DFT results

Fe3Al (Fm-3m), -2% biaxial strain in the (111) plane by PBEsol => density of states within about 0.2 eV of the Fermi energy 0.931 states/eV per atom, ⟨v_F⟩ 2.202 10⁵ m/s, near-E_F spin polarization -19.43 %, maximum local spin moment 2.233 Bohr magnetons, MAE (positive for easy axis) 0.028 meV per atom, uniaxial magnetocrystalline anisotropy constant K_u (positive for easy axis) 0.403 MJ/m³; vs observed: unstrained Fe3Al (Fe3Al-type ordered, Fm-3m): magnetic anisotropy constant -0.008 MJ/m³ (298 K, K1, annealed, ordered); unstrained Fe3Al (ordered bcc, Fm-3m): ordered moment 2.14 μB (for Fe, Fe site with eight Fe neighbours)